DFT results

Calculations on oxygen interstitial defect in a-Ga-Zn-O, Ga/Zn = 2/1 (avg. over sites) with DD-PBE0 (remark: a learned potential made the glass; not checked against measurements, and a related check on crystals missed) yield a charge-state transition level (0/2-) under the CBM of 2.19 eV and a charge-state transition level (0/2-) referenced to the VBM of 2.23 eV.